Simulation summary

α-Al2O3 (R-3c), Zn on Al's site next to a vacancy of O, charge -1 by r2SCAN => q_Bader(Al) for one atom 4.7 Å from the defect center 2.52 e
AlN(0001), with three F for every four top Al atoms, surface Al atom (bonded to 3 N, and to Cl of the adsorbate; 1.7 Å below the adsorbate-free surface's top heavy atom) beside reacted AlMe2Cl (split into C2H6Al (on Al and F) and Cl (on Al)), coverage 1.00 per nm² by r²SCAN on r²SCAN+rVV10 geometries (remark: the slab has an unscreened polarization field; other products may be lower) => ground-state q_Bader(Al) 2.40 e, atoms-in-molecules (AIM) charge on Al with the core vacancy present and its charge counted 2.65 e
bare NiAl(110), surface Al atom (bonded to 6 Ni and 2 Al, and to N of the adsorbate; 0.3 Å above the adsorbate-free surface's top heavy atom) beside intact adsorbed HNEt2, coverage 1.08 per nm² by r²SCAN on r²SCAN+rVV10 geometries => ground-state q_Bader(Al) 1.73 e, atoms-in-molecules (AIM) charge on Al with the core vacancy present and its charge counted 0.33 e
bare RuAl(110), Al atom (in AlCl2; bonded to 2 Cl, and to 2 Ru of the surface) of reacted AlCl3 (split into AlCl2 (on Ru) and Cl (on Al and Ru)), coverage 1.00 per nm² by r²SCAN on r²SCAN+rVV10 geometries (remark: other products may be lower) => ground-state q_Bader(Al) 2.00 e, atoms-in-molecules (AIM) charge on Al with the core vacancy present and its charge counted 1.19 e, Bader electrons gained by the adsorbate upon core-hole creation (overestimates the charge transfer) 1.61
monoclinic ZnGaInO4 (#10), (Al_Ga + V_In) complex, Ga and Zn ordered in rows, charge -3, on the In site with 6 O at 2.15 to 2.21 Å, atom: Al with 5 O at 1.78 to 2.13 Å, part of the defect by r2SCAN => Al Bader charge q (ground state) 2.50 e
Al(111) (clean surface), surface Al atom (bonded to 9 Al, and to C of the adsorbate; level with the adsorbate-free surface's top heavy atom) beside the adsorbed product of the step Ru(dmbd)(CO)3 → Ru(dmbd)(CO)2* + CO* (dmbd = 2,3-dimethylbutadiene), adsorbed at an areal density of 0.91/nm² by r²SCAN on r²SCAN+rVV10 geometries (remark: the product may have lower forms) => ground-state q_Bader(Al) 0.63 e, atoms-in-molecules (AIM) charge on Al with the core vacancy present and its charge counted -0.70 e
Al atom inserted into amorphous Zn2SiO4, in the +3 charge state, mean over the most stable site of each cell by r2SCAN (remark: a learned potential made the glass) => q_Bader(Al) 2.59 e, net spin magnetization 0 μB
added aluminum atom in amorphous silicon oxycarbide with 9% C and no H, in the 0 charge state, mean over the most stable site of each cell by r2SCAN (remark: the glass is a bond-switching model) => q_Bader(Al) 2.07 e, net spin magnetization 1 μB
Al atom inserted into amorphous Ta40W35Si25, starting positions at the largest voids, after relaxation, mean over sites by r2SCAN (remark: a learned potential made the glass) => net atomic charge of Al at its resting site from Bader analysis 1.34 e, QTAIM atomic volume of Al at the equilibrium position 8.1 Å³, magnetic moment on Al at its relaxed site 0.0 μB, shortest interatomic distance from Al after relaxation 2.37 Å
Ti3AlC(001)/monoclinic HfO2(001)/Ti3AlC(001), Al atom (bonded to 7 Ti at 2.80 to 3.05 Å and 1 Hf at 3.36 Å; in the electrode's outer plane) in a stack by r2SCAN (remark: one small model of the interface; the stack's own moments are left out) => q_Bader(Al) in the ground state -1.03 e